{"formula": "NiSi2Th", "sg": "Cmcm", "xc": "BEEF-vdW", "net moment [μB/atom]": 0.0}
{"formula": "Co6Ge6Zr", "sg": "P6/mmm", "xc": "PBE", "net moment [μB/atom]": 0.0}
{"formula": "Ba2Cr2O8Sr", "sg": "P1", "xc": "r²SCAN+U", "net moment [μB/atom]": 0.2}
{"formula": "PbSO3", "sg": "Pnma", "xc": "r²SCAN+rVV10", "net moment [μB/atom]": 0.0}
{"formula": "Rb2S3Si", "sg": "C2/m", "xc": "r²SCAN+rVV10", "net moment [μB/atom]": 0.0}
{"formula": "CuKSe3Ti", "sg": "Cmc2_1", "xc": "r²SCAN", "net moment [μB/atom]": 0.0}
{"formula": "Ca2Cl6Pb", "sg": "P-6", "xc": "r²SCAN+rVV10", "net moment [μB/atom]": 0.0}
{"formula": "AuBrSe", "sg": "P2_1/m", "xc": "HSE06+D3", "net moment [μB/atom]": 0.0}
{"formula": "CoO6Pb2Ti", "sg": "I4mm", "xc": "r²SCAN+U", "remark": "the magnetic order is undecided", "net moment [μB/atom]": 0.0}
{"formula": "BiCsPb", "sg": "Cmc2_1", "xc": "r²SCAN", "net moment [μB/atom]": 0.0}
{"formula": "CuNiO4Sr2", "sg": "P4_2/mcm", "xc": "r²SCAN", "net moment [μB/atom]": 0.0}
{"formula": "Ni2Rh4Hg7Pb5", "sg": "Cm", "xc": "r²SCAN+rVV10", "net moment [μB/atom]": 0.0}
{"formula": "Hg3NbF6", "sg": "P-31m", "xc": "r²SCAN+rVV10", "net moment [μB/atom]": 0.0}
{"formula": "MgSb2As2", "sg": "P21/c", "xc": "r²SCAN", "net moment [μB/atom]": 0.0}
{"formula": "W2Zr", "sg": "Fd-3m", "xc": "r²SCAN", "net moment [μB/atom]": 0.0}
{"formula": "TiNiGe", "sg": "Pnma", "xc": "r²SCAN", "net moment [μB/atom]": 0.0}
{"formula": "AsCa6Sb3", "sg": "R-3c", "xc": "r²SCAN+rVV10", "net moment [μB/atom]": 0.0}
{"formula": "Co3Li2", "sg": "P4/nmm", "xc": "r²SCAN", "remark": "the magnetic order is undecided", "net moment [μB/atom]": 1.1}
{"formula": "NaNi3O6", "sg": "Cm", "xc": "r²SCAN", "remark": "the magnetic order is undecided", "net moment [μB/atom]": 0.1}
{"formula": "Mg8Mn2Si5", "sg": "I4/m", "xc": "r²SCAN+rVV10", "net moment [μB/atom]": 0.0}
{"formula": "CrPtSb", "sg": "F-43m", "xc": "r²SCAN", "net moment [μB/atom]": 0.0}
{"formula": "Ca3BN3", "sg": "P4/mmm", "xc": "PBE", "net moment [μB/atom]": 0.0}
{"formula": "BaSiAs2", "sg": "I-42d", "xc": "r²SCAN+rVV10", "net moment [μB/atom]": 0.0}
{"formula": "As3LiPt3Ti2", "sg": "Imm2", "xc": "r²SCAN", "net moment [μB/atom]": 0.0}